First-principles data

When ZnLa4HgSe8 (I-4, #82) (-1% biaxial strain in the (001) plane) is calculated with PBE, the electron effective mass is 0.36 m0.

When EuBi2O4Br (P4/mmm) (+2.4% biaxial strain in the (001) plane) is calculated with PBE, the strain perpendicular to the (001) plane is -1.685 %.

When GeSiO4 (Cmmm, #65) (+3% uniaxial strain along [100], other dimensions held) is calculated with r2SCAN, the mean NN distance is 1.826 angstrom, the distance from silicon to the closest atom in its first coordination shell is 1.790 angstrom and the longest Si–neighbour distance in the first coordination sphere is 1.858 angstrom.

We ran PBEsol on RbInH4 (I-4m2) and found that its formation enthalpy is 0.0 eV atom⁻¹.

We ran PBE0 on enargite-type Cu3PS4 (+6.75% shear strain between [100] and [001]) and found that its calculated Eg^dir is 3.010 eV.

We ran PBEsol on PtNi3Ge4 (Pm) (+2.25% biaxial strain in the (100) plane) and found that its mean atomic volume is 14 Å³/atom.

We ran HSE06@PBE on HfZrCl8 (P-1, #2) (-2.4% biaxial strain in the (100) plane) and found that its calculated Eg^dir is 5.164 eV.

When HfZrTi2O8 (P2) (+1.5% uniaxial strain along [010], other dimensions held) is calculated with PBEsol, the harmonic mean of the directional hole effective masses is 1.495 m0, the E_strained − E_unstrained is 1.424 meV/atom and the uniaxial normal stress (compression negative) is 3.195 GPa.